First-principles data

* CsK2LiCl4 [Cmmm]: r²SCAN+D3(BJ) ΔHf -2.19 eV atom⁻¹
* tetragonal ordered Hg0.5Zn0.5Te [I-42d], pressurized to 4.5 GPa: N12 lowest optical phonon frequency at Γ (imaginary shown as negative) 21.20 cm-1
* rhombohedral Ba4MgSe5 [R-3m]: DSH computed Eg^dir 3.586 eV
* Ru2N [Pnnm]: OFR2 average DOS within approximately ±0.4 eV of the Fermi level 0.863 states/eV per atom
* rhombohedral CaMgS2O8 [R-3]: r²SCAN+D3(BJ) ΔHf -2.26 eV atom⁻¹
* tetragonal Zr2TaIn [P4/mmm]: LDA average DOS within approximately ±0.2 eV of the Fermi level 0.963 states/eV per atom, Fermi-surface average of vF 3.560 10⁵ m/s
* tetragonal LuMn2Si2 [I4/mmm]: MACE-MPA-0 (machine-learned potential) volume 15.2 A^3/atom
* hexagonal LiZrNO [P-6m2]: DD-RSH-CAM computed Eg^dir 3.350 eV
* tetragonal LaPdGe2Si [I4mm], (100)-plane biaxial strain: -1%: GGA-PBEsol average DOS within approximately ±0.2 eV of the Fermi level 0.271 states/eV per atom, energy relative to the unstrained structure 1.258 meV atom⁻¹, average in-plane stress (tensile positive) -1.298 GPa
* SnGe5S2Te4 [Cm], -2% uniaxial strain along [100]: GGA-PBEsol (remark: doubtful: a reported test of magnetic order or of stability may not show what is said of it) energy relative to the unstrained structure -0.433 meV atom⁻¹
* monoclinic HgSnZn2Te4 [C2/m]: HSE06 average DOS within approximately ±0.2 eV of the Fermi level 0.168 states/eV per atom, GH 23.18 GPa, E_Hill 60.64 GPa, Poisson's ratio (Voigt–Reuss–Hill average) 0.308, longitudinal sound speed in the polycrystalline material 3.333 km/s, polycrystalline transverse sound velocity 1.756 km/s
* monoclinic Cd2Sn2AsBiSb2 [C2], in the Zn2Sn2AsBiSb2 lattice: AM05 computed energy band gap 0.00 eV
* orthorhombic MnIr2 [Cmmm], under uniaxial strain of +3.6% in the [010] direction: LDA average DOS within approximately ±0.2 eV of the Fermi level 1.067 states/eV per atom, spin polarization P close to the Fermi level 0.65 %, highest spin moment of any atom 1.373 μB
* Li2ZrI6 [R-3]: LDA effective mass of electrons 1.30 m_e
* Ca2HgSSe2 [Cmc21]: GGA-PBEsol effective mass of electrons 0.36 m_e
* cubic CuAgZn2 [Fm-3m]: HSE06 lowest optical phonon frequency at Γ (imaginary shown as negative) 114.6 cm-1